DFT results

compound, symmetry, case, method, remark, result
orthorhombic Si2N2O, "Cmc21, #36", "vacancy-O pair (V_Si–O_N), q = -2, S = 1/2, approximately C1 symmetry", DD-PBE0 on HSE06 geometries, -, N↑ − N↓ summed over all N atoms 0.96 electrons; N↑ − N↓ summed over all O atoms 0.01 electrons; N↑ − N↓ summed over all Si atoms 0.03 electrons
β-Si3N4, -, "N interstitial, q = -2, S = 1/2, approximately C1 symmetry", PBEsol on HSE06 geometries, this charge is never the stable one, N↑ − N↓ summed over all N atoms 0.97 electrons; N↑ − N↓ summed over all Si atoms 0.03 electrons
diamond cubic Si, Fd-3m, "N on Si's site next to Zn on Si's site, charge 0, spin 1/2, about Cs symmetry", r2SCAN on HSE06 geometries, -, N↑ − N↓ summed over all N atoms 0.01 electrons; N↑ − N↓ summed over all Si atoms 0.89 electrons; N↑ − N↓ summed over all Zn atoms 0.10 electrons